Calculated properties

| crystal | symmetry | method | average DOS within approximately ±0.2 eV of the Fermi level [states/eV per atom] | spin polarization near the Fermi level [%] | Hill-averaged shear modulus GH [GPa] | Hill-averaged Young's modulus [GPa] | maximum local spin moment [Bohr magnetons] | ν_VRH |
|---|---|---|---|---|---|---|---|---|
| Na2MnSnSTe3 | Cm | DFT (PBEsol) | 0.225 | -7.67 | 6.03 | 16.64 | 3.755 | 0.381 |